DFT results

Within r2SCAN, Mg$_4$InSn$_3$ in Pmmm, orthorhombic is found to have a mean Bader effective charge Q$_B$ of Mg of 1.46 e, a mean Bader effective charge Q$_B$ of In of -1.24 e and a mean Bader effective charge Q$_B$ of Sn of -1.54 e.

SrLaAgZn in F$\bar{4}$3m, cubic was studied in r2SCAN, where its mean Bader effective charge Q$_B$ of Sr equals 1.26 e, its mean Bader effective charge Q$_B$ of La equals 1.23 e, its mean Bader effective charge Q$_B$ of Ag equals -1.35 e and its mean Bader effective charge Q$_B$ of Zn equals -1.15 e.

Ni$_5$CuZn$_4$ in P4/mmm, tetragonal was studied in r2SCAN, where its mean Bader effective charge Q$_B$ of Ni equals -0.19 e, its mean Bader effective charge Q$_B$ of Cu equals 0.00 e and its mean Bader effective charge Q$_B$ of Zn equals 0.24 e.

Within r2SCAN, HfTiCo₂Ir₂Ga₂ in P4̄m2, No. 115 is found to have a mean Bader effective charge Q$_B$ of Hf of 1.67 e, a mean Bader effective charge Q$_B$ of Ti of 1.50 e, a mean Bader effective charge Q$_B$ of Co of -0.20 e, a mean Bader effective charge Q$_B$ of Ir of -1.74 e and a mean Bader effective charge Q$_B$ of Ga of 0.36 e.

SrGa2Al2 in P4/nmm was studied in r2SCAN, where its mean Bader effective charge Q$_B$ of Sr equals 1.35 e, its mean Bader effective charge Q$_B$ of Ga equals -1.61 e and its mean Bader effective charge Q$_B$ of Al equals 0.94 e.

Within r2SCAN+rVV10, BaSr2PbS4 in Imma is found to have a mean Bader effective charge Q$_B$ of Ba of 1.45 e, a mean Bader effective charge Q$_B$ of Sr of 1.52 e, a mean Bader effective charge Q$_B$ of Pb of 1.05 e and a mean Bader effective charge Q$_B$ of S of -1.39 e.

Within r2SCAN, Ba$_2$SrAl$_2$Ge$_2$ in Immm, orthorhombic is found to have a mean Bader effective charge Q$_B$ of Ba of 1.13 e, a mean Bader effective charge Q$_B$ of Sr of 1.35 e and a mean Bader effective charge Q$_B$ of Ge of -2.15 e.

Within r2SCAN, La2Mg6Ga3 in P-62m is found to have a mean Bader effective charge Q$_B$ of La of 1.36 e and a mean Bader effective charge Q$_B$ of Ga of -2.90 e.

C$_{14}$H$_{12}$N$_2$NiO$_2$ in P2$_1$/c, monoclinic was studied in r2SCAN+rVV10, where its mean Bader effective charge Q$_B$ of N equals -1.25 e, its mean Bader effective charge Q$_B$ of H equals 0.12 e, its mean Bader effective charge Q$_B$ of Ni equals 1.07 e, its mean Bader effective charge Q$_B$ of C equals 0.16 e and its mean Bader effective charge Q$_B$ of O equals -1.17 e.

Ce2SCl4 in C2/c was studied in r2SCAN+U, where its mean Bader effective charge Q$_B$ of Ce equals 2.07 e, its mean Bader effective charge Q$_B$ of S equals -1.20 e and its mean Bader effective charge Q$_B$ of Cl equals -0.73 e.

Within r2SCAN, Ca$_2$Ir$_2$Si in C2/c, monoclinic is found to have a mean Bader effective charge Q$_B$ of Ca of 1.36 e, a mean Bader effective charge Q$_B$ of Ir of -1.78 e and a mean Bader effective charge Q$_B$ of Si of 0.84 e.

Within r2SCAN, Ti$_6$Pd$_5$Au in Cmmm, orthorhombic is found to have a mean Bader effective charge Q$_B$ of Ti of 1.26 e, a mean Bader effective charge Q$_B$ of Pd of -1.22 e and a mean Bader effective charge Q$_B$ of Au of -1.47 e.

Within r2SCAN, Sc$_2$Mg$_3$Fe$_2$ in Cmmm, orthorhombic is found to have a mean Bader effective charge Q$_B$ of Sc of 1.35 e, a mean Bader effective charge Q$_B$ of Mg of 0.20 e and a mean Bader effective charge Q$_B$ of Fe of -1.66 e.

Within r2SCAN, K$_3$LiPb$_2$Sn$_2$ in Cmcm, orthorhombic is found to have a mean Bader effective charge Q$_B$ of K of 0.76 e, a mean Bader effective charge Q$_B$ of Li of 0.86 e, a mean Bader effective charge Q$_B$ of Pb of -0.72 e and a mean Bader effective charge Q$_B$ of Sn of -0.85 e.

Nd2Fe15Co2 in R-3m was studied in r2SCAN, where its mean Bader effective charge Q$_B$ of Nd equals 1.45 e, its mean Bader effective charge Q$_B$ of Fe equals -0.17 e and its mean Bader effective charge Q$_B$ of Co equals -0.14 e.

Ni2VSn in C2/m was studied in r2SCAN, where its mean Bader effective charge Q$_B$ of Ni equals -0.57 e, its mean Bader effective charge Q$_B$ of V equals 1.03 e and its mean Bader effective charge Q$_B$ of Sn equals 0.10 e.

Within r2SCAN+rVV10, manganese antimony telluride in C2/m, monoclinic is found to have a mean Bader effective charge Q$_B$ of Mn of 0.99 e, a mean Bader effective charge Q$_B$ of Sb of 0.62 e and a mean Bader effective charge Q$_B$ of Te of -0.56 e.

Within r2SCAN, ZrPtGa in P$\bar{6}$2m, hexagonal is found to have a mean Bader effective charge Q$_B$ of Zr of 1.77 e, a mean Bader effective charge Q$_B$ of Pt of -1.91 e and a mean Bader effective charge Q$_B$ of Ga of 0.13 e.

Within r2SCAN+U, Pr2NiZrO6 in P21/c is found to have a mean Bader effective charge Q$_B$ of Pr of 2.21 e, a mean Bader effective charge Q$_B$ of Ni of 1.33 e, a mean Bader effective charge Q$_B$ of Zr of 2.58 e and a mean Bader effective charge Q$_B$ of O of -1.39 e.

ZrNi$_2$Ga$_4$ in Pnma, orthorhombic was studied in r2SCAN, where its mean Bader effective charge Q$_B$ of Zr equals 1.51 e, its mean Bader effective charge Q$_B$ of Ni equals -0.74 e and its mean Bader effective charge Q$_B$ of Ga equals -0.01 e.

AgMg(CO$_3$)$_2$ in P$\bar{1}$, triclinic was studied in r2SCAN, where its mean Bader effective charge Q$_B$ of Ag equals 1.11 e, its mean Bader effective charge Q$_B$ of Mg equals 1.78 e, its mean Bader effective charge Q$_B$ of C equals 2.39 e and its mean Bader effective charge Q$_B$ of O equals -1.28 e.

Within r2SCAN+rVV10, BaCd$_2$P$_2$ in P$\bar{3}$m1, trigonal is found to have a mean Bader effective charge Q$_B$ of Ba of 1.34 e, a mean Bader effective charge Q$_B$ of Cd of 0.55 e and a mean Bader effective charge Q$_B$ of P of -1.22 e.

Hf$_6$Pt$_7$Al$_{16}$ in Fm$\bar{3}$m, cubic was studied in r2SCAN, where its mean Bader effective charge Q$_B$ of Hf equals 1.16 e, its mean Bader effective charge Q$_B$ of Pt equals -4.61 e and its mean Bader effective charge Q$_B$ of Al equals 1.58 e.

YZnB$_5$O$_{10}$ in P2$_1$/c, monoclinic was studied in r2SCAN, where its mean Bader effective charge Q$_B$ of Y equals 2.34 e, its mean Bader effective charge Q$_B$ of Zn equals 1.42 e, its mean Bader effective charge Q$_B$ of B equals 2.43 e and its mean Bader effective charge Q$_B$ of O equals -1.59 e.